First-principles data

PBEsol predicts that CuZn (space group R-3m) (+0.75% biaxial strain in the (0001) plane) has a density of states within about 0.2 eV of the Fermi level of 0.276 states/eV per atom and a mean in-plane stress, positive in tension of 1.909 GPa.